Computed values

We ran hybrid DFT (HSE06) on a Zn atom (bonded to 4 O at 1.95 to 2.19 Å and 1 Cl at 2.38 Å; bonded to the added Cl; 2.2 Å into the amorphous InGaZnO4 from the interface) at an O vacancy with added Cl (charge +1; 3.3 Å into the amorphous InGaZnO4 from the interface) in a stack of amorphous SiO2 on amorphous InGaZnO4 (remark: one small model of the interface; includes a wider rearrangement of the stack) and found that its ground-state intrinsic atomic orbital (IAO) charge on the zinc atom is 1.51 e. We ran hybrid DFT (HSE06) on a Zn atom (bonded to 4 O at 1.88 to 2.02 Å; 5.0 Å from the defect's centre; 6.9 Å into the amorphous InGaZn4O7 from the other interface) at N on O's site with added H (charge +6; 4.0 Å into the amorphous InGaZn4O7 from the interface) in a stack of non-crystalline HfO2 layer over a non-crystalline InGaZn4O7 underlayer (remark: one small model of the interface; includes a wider rearrangement of the stack; an unsure alignment; atoms move off their sites) and found that its ground-state intrinsic atomic orbital (IAO) charge on the zinc atom is 1.51 e. When a Zn atom (bonded to 4 O at 1.87 to 2.01 Å; 2.2 Å from the defect's centre; 2.6 Å into the amorphous In3GaZn2O8 from the interface) at an O vacancy (charge +2; 1.1 Å into the amorphous In3GaZn2O8 from the interface) in a stack of non-crystalline Al2O3 layer over a non-crystalline In3GaZn2O8 underlayer is calculated with hybrid DFT (HSE06) (remark: one small model of the interface; includes a wider rearrangement of the stack), the ground-state intrinsic atomic orbital (IAO) charge on the zinc atom is 1.52 e. We ran hybrid DFT (HSE06) on a Zn atom (bonded to 4 O at 1.98 to 2.22 Å; 2.5 Å from the defect's centre; 1.2 Å into the amorphous Al2O3 from the interface) at N on O's site with added H (charge +5; spin moment 1 μB; 1.1 Å into the amorphous InGaZn4O7 from the interface) in a stack of non-crystalline Al2O3 layer over a non-crystalline InGaZn4O7 underlayer (remark: one small model of the interface; includes a wider rearrangement of the stack; atoms move off their sites) and found that its ground-state intrinsic atomic orbital (IAO) charge on the zinc atom is 1.54 e.